SevenNet-l3i5 (machine-learned potential) run on K2P2SO5 [#44] finished: minimum optical phonon frequency ω_min at the Γ point (imaginary modes negative) = -37.12 cm-1
MACE-MPA-0 (machine-learned potential) run on CuRuO3 [#47] finished: minimum optical phonon frequency ω_min at the Γ point (imaginary modes negative) = 119.7 cm-1
HSE06 run on Hf2AlCuO6 [#146], at 8 GPa finished: calculated minimum vertical band gap = 3.641 eV
MACE-MPA-0 (machine-learned potential) run on Ga3AlP2As2 [P3m1], +0.8% uniaxial strain along [1-100] finished: volume = 22.3 Å³/atom
PBEsol run on Cr3Rb3SeS5 [#8] finished: compression modulus = 58 GPa
evGW0@r²SCAN run on MgCd3Se3Te [P3m1] finished: calculated minimum vertical band gap = 1.433 eV
LDA run on NbWS2Se2 [#160] finished: DOS within ~0.2 eV of EF = 0.464 states/eV per atom
PBEsol run on Cu2Pd [#139] finished: e-ph resistivity at 300 K (I ∥ ab) = 2.369 uOhm cm, c-axis ρe-ph at 300 K = 2.058 uOhm cm, electron-phonon interaction constant lambda = 0.104, electronic mean free path at T = 300 K = 45.63 nm
PBEsol run on W5TiN6 [P-6m2] finished: crystallographic density Dx = 14.62 g/cc, mean nearest-neighbour distance = 2.158 Å, lattice parameter a = 2.845 Å, length of lattice vector c = 17.03 Å, ⟨d⟩ from the Ti site to its 6 NNs = 2.166 Å
HSE03 run on ZnBe3SeTe3 [#6] finished: calculated minimum vertical band gap = 2.117 eV, reciprocal of the direction-averaged inverse hole effective mass = 0.296 mₑ
MN12-SX run on WZnN2 [#194], -2.25% biaxial strain in the (10-10) plane finished: calculated minimum vertical band gap = 2.515 eV
HSE06 run on CSi3 [#8] finished: volume = 14.5 Å³/atom
r2SCAN run on chalcopyrite-type zinc tin antimonide, +2.4% biaxial strain in the (001) plane (remark: without LO-TO splitting) finished: ω_max(Γ) = 189 cm-1
HSE06 run on TiMnTe4 [P-3m1], +0.75% shear strain between [11-20] and [0001] finished: calculated energy band gap = 0.00 eV
HSE06+D3 run on Cl3F [#36], at 8 GPa finished: volume = 18.0 Å³/atom
PET-MAD-S 1.6 (machine-learned potential) run on WVNb [#74] finished: shear modulus (VRH average) = 81.12 GPa, Hill-averaged Young's modulus = 212.2 GPa, Poisson's ratio νH in the Hill approximation = 0.307, vL (polycrystal) = 5.125 km/s, polycrystalline shear wave velocity = 2.702 km/s, Debye temperature from elastic wave velocities = 354.6 K
SevenNet-l3i5 (machine-learned potential) run on FeW3 [#65] (remark: doubtful: it relaxed to a cell whose proportions differ from the given one's by over 8%) finished: volume = 14.5 Å³/atom
r2SCAN run on Heusler SnCuRh2 finished: electron-phonon interaction constant lambda = 0.104, electronic mean free path at T = 300 K = 33.69 nm
PBEsol run on SnZr4C2Se [#187] finished: DOS within ~0.2 eV of EF = 0.360 states/eV per atom, shear modulus (VRH average) = 97.02 GPa, Hill-averaged Young's modulus = 238.9 GPa, c11 = 257.4 GPa, c12 = 77.44 GPa, c13 = 97.84 GPa
HSEsol run on AlMg2Li3Y3La3 [#44], on the lattice of La3Y3Zn3Mg2Al finished: calculated energy band gap = 0.00 eV
HSE06 run on NiCs2F5 [#123] finished: calculated energy band gap = 3.75 eV
PBEsol run on RbGeO6I [#149] finished: volume = 15.7 Å³/atom
PET-MAD-S 1.6 (machine-learned potential) run on K3ClBr2 [#164], at 0.5 GPa finished: volume = 33.4 Å³/atom
PBEsol run on Al3As2Sb [Imm2] (remark: without LO-TO splitting) finished: ω_max(Γ) = 351 cm-1